Computed values

Formula; Symmetry; Functional; Result
ordered Cs₀.₅Na₀.₅MgBi; P4mm; r2SCAN + SOC; "spin splitting ΔE_VB 0.00 meV; spin splitting of the conduction band 10 meV; conduction band spin splitting parameter α_c 0.75 eV Å"
L12 LaPb3; Pm-3m; r²SCAN; "L* value 87; CIELAB red-green coordinate a* 0.00; CIELAB b* 4; chroma (C*_ab) 4"
ZrTi3Se8; R-3m; r2SCAN+rVV10; ρ × λ (worst axis) 638 ×10⁻¹⁶ Ω m²
CmBr₂F; R3m; r2SCAN+rVV10; "main component V_zz of the EFG tensor at F -6.07 ×10²¹ V/m²; electric field gradient asymmetry η at the fluorine nucleus 0.00"
AgSbF6; P42/mcm; r²SCAN; "valence-band hole effective mass within the ab plane 6.8 m₀; hole mass parallel to the c-axis 5.2 m₀"
Sr₃Zn₃Ga₂; Cmcm; r²SCAN; "orbital-resolved DOS at E_F for Sr 4d (eV⁻¹ per Sr atom) 0.61; orbital-resolved DOS at E_F for Zn 3d (eV⁻¹ per Zn atom) 0.009; orbital-resolved DOS at E_F for Ga 4s (eV⁻¹ per Ga atom) 0.022; orbital-resolved DOS at E_F for Ga 4p (eV⁻¹ per Ga atom) 0.61"
C40H28CuN2O6; P-1; HSE06; calculated E_g 2.23 eV
CaPtF6; R-3; r2SCAN shifted to the HSE06 gap; "refractive index perpendicular to the c axis at 589 nm 1.59; n (E ∥ c, λ = 589 nm) 1.61"
K2MgTe2; Ibam; r2SCAN+rVV10; cell volume per atom 36.9 A^3/atom
La₈GeP₃Te₄; R3̄m; r2SCAN+rVV10; ρ × λ (worst axis) 36.2 ×10⁻¹⁶ Ω m²
K₄Mg₂PbSn; Amm2; r2SCAN + SOC; "spin splitting ΔE_VB 9 meV; valence-band spin-splitting coefficient α 0.24 eV Å; spin splitting of the conduction band 0.00 meV; conduction band spin splitting parameter α_c 0.32 eV Å"
breathing pyrochlore CuGaCr₄S₈; -; r²SCAN; "Pugh's ratio B/G 2.02; compressional wave velocity 6.31 km/s; shear sound velocity 3.45 km/s; mean sound velocity v_m 3.84 km/s; Debye temperature (Θ_D) 440 K; κ_L,min 1.1 W/mK"